First-principles data

Compound & Symmetry & System & Method & Remark & Result \\
\hline
gaseous MnO2Cl & - & name: chlorodioxomanganese & CCSD(T)//ωB97X-D3(BJ) & not checked against measurements; a large triples correction; a ground state's spin is unsure; spin-contaminated & adiabatic electron affinity 3.17 eV \\
the gas-phase dissociative electron attachment e⁻ + CHF2Br → CHFBr + F⁻ & - & - & ωB97M-V//ωB97X-D3(BJ) & not checked against measurements & thermochemical threshold energy at 0 K 1.73 eV \\
Si(100)-(2×1) slab fully H-capped at the dimers, one H per dimer atom & - & etch step F2(g) → F (on a further Si and a further Si) + F (on the site's own Si), with the surface's Si-Si parted (the first reaction of F2 near the Si-Ge dimer bond of (*Ge)2(*GeH)SiH; Ge in place of three of the site's Si neighbours), surface unit cell of 1.18 nm² & r2SCAN+rVV10 & this method missed its lab check on barriers; another bond may react more easily; no saddle was found & activation barrier (from the start of the path) 0.00 eV \\
surface-hydroxylated α-Al₂O₃(0001) with bridge-bonded OH at an areal density of 15.3 nm⁻² & - & band of the O-H stretch of hydrogen-bonded OH bonded to two Al (the highest in wavenumber of 3 such; one mode per cell) at the reacting site after the step O-H* + MoF6 → O-MoF5* + HF, 1.4 nm² supercell & PBEsol & such values missed their lab check in r2SCAN+rVV10; the product may have lower forms & harmonic wavenumber 3687 cm-1 \\
gas-phase reaction NbEtF4 → NbF4 + Et & - & - & PBE0-D3(BJ) & - & Nb-C distance to the leaving ligand in the reactant 2.130 Å; total Wiberg-Mayer bond order to the leaving ligand 0.91; relaxed force constant of the bond that breaks 211 N/m; Bader charge on the leaving ligand in the reactant -0.26 e; electronic dissociation energy to unrelaxed fragments 295 kJ/mol \\
Si vacancy on Ni/Si-terminated δ-Ni2Si(001) & - & most stable termination, unreconstructed & PBEsol & not checked against measurements; its lowest form is Si vacancy plus Ni vacancy plus Ni adatom; a lower form of the defect may exist; may not be converged with the cell's size; this ideal face wouldn't be stable in equilibrium & effective formation energy (against the bulk, stoichiometric crystal at 300 °C) 0.10 eV \\
tetragonal Pd₅TlAs & P4/mmm & cell and coordinates from the r²SCAN meta-GGA & LAK + Boltzmann transport with a constant mean free path & not checked against measurements & transverse orbital magnetoresistance Δρ/ρ (averaged over three axes, with field times mean free path at 100 T nm) 1.8 %; transverse orbital magnetoresistance Δρ/ρ (averaged over three axes, with field times mean free path at 1000 T nm) 46 %; longitudinal orbital magnetoresistance Δρ/ρ (averaged over three axes, with field times mean free path at 100 T nm) 0.38 %; longitudinal orbital magnetoresistance Δρ/ρ (averaged over three axes, with field times mean free path at 1000 T nm) 9.5 % \\
orthorhombic MoN & Pnma & Cu dissolved, element-rich limits at μi = μi(pure element) or where a vacancy formation energy reaches zero, other compounds neglected & r²SCAN & not checked against measurements; the perfect host can distort, which makes this less sure; this route is in doubt & equilibrium activation energy of diffusion as an interstitial, from its most stable site (Mo-rich) 6.48 eV; equilibrium activation energy of diffusion as an interstitial, from its most stable site (N-rich) 7.51 eV \\
the aqueous cleavage of the Si-N bond of Si(NH2)2-NH in the ring Si(NH2)2NH(SiH2NH)2 (a cluster model of silicon nitride) by water (helped by H3PO4) & - & 3 further explicit waters, etchant at 1 mol/L, associative path & r2SCAN-D4/SMD//B3LYP-D4 & this method missed its lab check; in ωB97M-V/SMD it lies below a neighboring minimum, so is no barrier from that side & Gibbs energy of the second transition state relative to the separated reactants (2 H transfers, 25 °C) -7.5 kJ/mol \\
polar orthorhombic (Pca2_1) Hf₀.₅Zr₀.₅O₂, La on 12.5% of cation sites, Ce on 6.25% of cation sites, compensating O vacancies on 3.12% of O sites & - & zero external stress, random alloy modelled by one Hf₁₃Zr₁₃La₄Ce₂O₆₂ SQS & r2SCAN+rVV10 & not checked against measurements; the polar phase is strongly distorted & Hill bulk modulus 203 GPa; Hill shear modulus 88 GPa \\
4H-SiC & - & iron interstitial, M_tot = 0 μ_B at q = +2, M_tot = 1 μ_B at q = +1, metastable state at q = +1 & r²SCAN & such barriers missed their lab check, and real ones can be far lower & Marcus capture barrier (electron capture at charge +2) 1.18 eV; classical capture barrier from the configuration-coordinate curves (hole capture at charge +1) 0.21 eV; Marcus capture barrier (hole capture at charge +1) 0.23 eV \\
hydrogenated amorphous silicon carbonitride (SiCN:H) with 39% H (modelled as Si36N22C28H54) & - & reaction Si-C + NH3 → Si-NH2 + H-C of one molecule with one Si-C bond, at one 1.89 Å bond picked for a low product, with the attacked Si bonded to 1 H, 1 N and 2 C, and the leaving C to 1 H and 3 Si at angles of 90°, 110° and 146° to the bond & r2SCAN+rVV10 & the glass is a bond-switching model; rough, as the saddle's unstable mode wasn't resolved & zero-point correction to the transition-state energy (relative to the free gas and the empty glass) 0.10 eV \\
bixbyite Y₂O₃ & - & tantalum interstitial & r²SCAN & - & distance from the Ta atom to its nearest neighbour, O (charge -1) 2.32 Å \\
surface step CH₃CH₂C(O)CHCHCHCHCH* + O* → CH₃CH₂C(O)CHCHCCHCH* + OH* on the (110) face of molybdenum & - & - & RPBE//rev-vdW-DF2 & not checked against measurements & reaction energy (each species adsorbed separately) 0.72 eV \\
monoclinic P21/c ZrO₂ doped with 18.8% Ti on the cation sites & - & zero external stress, random alloy modelled by one Zr₂₆Ti₆O₆₄ SQS & r²SCAN & - & mean static permittivity (at fixed strain) 23.4; lowest principal static permittivity (at fixed strain) 17.7; middle principal static permittivity (at fixed strain) 23.8; highest principal static permittivity (at fixed strain) 28.6 \\
formation of [In(C₉H₆NO)(H₂O)₄]²⁺ and 2 H₂O from [In(H₂O)₆]³⁺ and C₉H₆NO⁻ in aqueous solution & - & ligand, in any protonation state: 8-hydroxyquinolinate & ωB97M-V/SMD//B3LYP-D4 with 12 explicit outer waters & this method missed its lab check; the method's mean absolute error on like measurements is 1.8 log units & log10 of the binding constant at 25 °C 15.1; standard Gibbs energy of reaction at 25 °C -86.1 kJ/mol \\
gaseous HfCpBr3⁺ & - & doublet, cation of: tribromo(cyclopentadienyl)hafnium & ωB97X-D3(BJ) & - & lowest Hirshfeld spin population on one Br atom 0.02; highest Hirshfeld spin population on one Br atom 0.23 \\
gas-phase dissociative electron attachment e⁻ + ZnH(hmds) → Zn(hmds) + H⁻ & - & hmds: bis(trimethylsilyl)amido & PBE0-D3(BJ)//ωB97X-D3(BJ) & not checked against measurements & thermochemical threshold energy at 0 K 2.77 eV \\
gas-phase reaction AsH2(NiPr2) → AsH3 + iPrN=CMe2 & - & - & ωB97M(2)//PBE0-D3(BJ) & not checked against measurements & activation enthalpy at 298 K (one step) 255.5 kJ/mol \\
Si₂N₂O in the amorphous state & - & reaction Si-N + H2O → Si-OH + H-N of one molecule with one Si-N bond, scission of a representative 1.75 Å bond, with 4 N around the attacked silicon and 3 Si around the leaving nitrogen, whose other bonds lie 109° and 121° from it & r2SCAN on r2SCAN+rVV10 geometries & not checked against measurements; a learned potential made the glass & energy of the molecule beside the bond before it reacts (relative to the free gas and the empty glass) -0.10 eV \\
gas-phase dissociative electron attachment e⁻ + PH2(SMe) → PH2⁻ + SMe & - & - & r2SCAN-D4//ωB97X-D3(BJ) & not checked against measurements & thermochemical threshold energy at 0 K 1.46 eV \\
β-Ga₂O₃ & - & iron diffusing interstitially, path: the lowest for long-range travel along one line, charge +2 & PBEsol & not checked against measurements & migration barrier 0.35 eV \\
amorphous In-Ga-Zn oxide (In:Ga:Zn = 2:1:3) & - & O atom (neighbours Ga at 1.87 Å (which has 4 O), Zn at 1.91 Å (5 O), Zn at 2.15 Å (3 O), In at 2.37 Å (5 O); 3.12 Å from the defect) at an O vacancy holding one H (charge -1; as H on metal; the missing O was bonded to 2 In, 1 Ga and 1 Zn; nearest metals In at 2.1 Å, Zn at 2.1 Å, Ga at 2.1 Å, In at 2.2 Å and Zn at 3.3 Å) & HSE06 on r2SCAN geometries & such values missed their lab check; a learned potential made the glass; metals trap two of the electrons, and in HSE06 such forms are almost never as stable as charge +1; includes a lasting rearrangement of the glass & quadrupole coupling C_Q of ¹⁷O 2.75 MHz; field-gradient asymmetry η 0.12 \\
the gas-phase reaction Si(NEt2)4 → Si(NEt2)3 + NEt2 & - & - & PBE0-D3(BJ) & - & Si-N distance to the leaving ligand in the reactant 1.724 Å; total Wiberg-Mayer bond order to the leaving ligand 0.81; relaxed force constant of the bond that breaks 409 N/m; Bader charge on the leaving ligand in the reactant -0.79 e; electronic dissociation energy to unrelaxed fragments 430 kJ/mol \\